Computed values

With OFR2, we obtain for La2SbSe (Fd-3m) (+2.4% biaxial strain in the (001) plane) (remark: doubtful: differences from other cells or methods may come from unequal k-meshes, smearings or other settings) an average DOS within approximately ±0.4 eV of the Fermi level of 0.518 states/eV per atom.
Calculations on MgMnRu2 (R-3m) with DFT-PBEsol yield an average DOS within approximately ±0.4 eV of the Fermi level of 1.094 states/eV per atom, a shear modulus (VRH average) of 72.50 GPa, a Young's modulus (Voigt–Reuss–Hill average) of 193.0 GPa, an elastic stiffness c11 of 311.8 GPa, an elastic stiffness c12 of 144.7 GPa and an elastic stiffness c13 of 114.9 GPa.
Calculations on ordered Hf₀.₂₅Zr₀.₅Ti₀.₂₅N (C2, monoclinic) with DFT-r2SCAN yield an average DOS within approximately ±0.4 eV of the Fermi level of 0.353 states/eV per atom and an energy per atom referenced to the Pmmm atomic arrangement of -6.847 meV per atom.
Calculations on LaNi2S4 (I41/a) (spins alternating (001) planes) with DFT-r2SCAN yield an average DOS within approximately ±0.4 eV of the Fermi level of 0.469 states/eV per atom and a maximum local spin moment of 0.489 Bohr magnetons.
Calculations on V₃Se (I4̄2m, tetragonal) with DFT-HSE06 yield an average DOS within approximately ±0.4 eV of the Fermi level of 0.552 states/eV per atom.
Calculations on ordered Ta₂.₅Nb₂.₅Mn (Pmm2, orthorhombic) (Pmm2 configuration, 52% heteroatomic pairs) with optB88-vdW yield an average DOS within approximately ±0.4 eV of the Fermi level of 1.024 states/eV per atom.
Calculations on Mo₅Ge₃ (I4/mcm, tetragonal) (uniaxial strain ε = -1.5% along [110]) with DFT-HSE06 yield an average DOS within approximately ±0.4 eV of the Fermi level of 0.499 states/eV per atom.
With DFT-r2SCAN, we obtain for Mo₃Si₄C₇ (R3m, rhombohedral) (external pressure of 10 GPa) (remark: doubtful: the average over energy may be far from the value at the Fermi level itself, and can even change the other way) an average DOS within approximately ±0.4 eV of the Fermi level of 0.335 states/eV per atom.
With DFT-HSE06, we obtain for Sr2Ni2SnSi3 (Cm) an average DOS within approximately ±0.4 eV of the Fermi level of 0.318 states/eV per atom.
Calculations on Nb₂FeS₆ (Cc, monoclinic) with DFT-PBEsol yield an average DOS within approximately ±0.4 eV of the Fermi level of 0.378 states/eV per atom, a spin polarization P close to the Fermi level of 12.09 % and a maximum local spin moment of 1.099 Bohr magnetons.
With r²SCAN+rVV10, we obtain for ordered Zr₀.₇₅Ti₀.₂₅Te₂ (C2/m, monoclinic) an average DOS within approximately ±0.4 eV of the Fermi level of 0.336 states/eV per atom.
Calculations on ZnPdLa (Pnma, orthorhombic) (uniaxial strain ε = +2% along [001]) with r²SCAN+SOC yield an average DOS within approximately ±0.4 eV of the Fermi level of 0.610 states/eV per atom.
Calculations on C26H12Br4FeO2S12 (C2/c) (+1% biaxial strain in the (001) plane) with DFT (LDA) yield an average DOS within approximately ±0.4 eV of the Fermi level of 0.099 states/eV per atom, a spin polarization P close to the Fermi level of -38.02 % and a maximum local spin moment of 3.579 Bohr magnetons.
Calculations on Zn₄Al₆Sr (P6̄m2, hexagonal) with vdW-DF-C09 (remark: doubtful) yield an average DOS within approximately ±0.4 eV of the Fermi level of 0.370 states/eV per atom.
Calculations on PbSn₃Zn₆Sr₃Ge₂ (Fmm2, orthorhombic) (constrained to the Sr₃Zn₆Ga₃PbGe₂ lattice) with DFT (LDA) yield an average DOS within approximately ±0.4 eV of the Fermi level of 0.303 states/eV per atom.
Calculations on CoFe6Ni7 (P4/mmm) (at 1.5 GPa) with DFT-r2SCAN yield an average DOS within approximately ±0.4 eV of the Fermi level of 0.662 states/eV per atom, a spin polarization P close to the Fermi level of -59.86 % and a maximum local spin moment of 2.929 Bohr magnetons.